We ran r2SCAN on a vacancy of Te next to interstitial H in zinc-blende CdTe (F-43m) (charge +1, C2v symmetry) and found that its mean distance from H to 2 Cd neighbours (for the defect's H, 64-site cell, one k-point) is 1.943 Å and its net spin moment is 0 μB.